RPBE gives one Mo atom adsorbed on the Co(0001) slab with an applied equibiaxial tensile strain of 3% (remark: functionals disagree on its spin) an adatom–Co bond length (shortest) at the most stable site of 2.23 Å, a h_ad at the global-minimum site (zero at the clean surface's outermost atom) of 1.55 Å, a net Bader charge at the lowest-energy adsorption site of 0.35 e, an adatom local spin magnetic moment, magnitude, by Hirshfeld analysis at the energetically most favorable site of 1.03 μB and an E_hcp − E_fcc of -0.315 eV.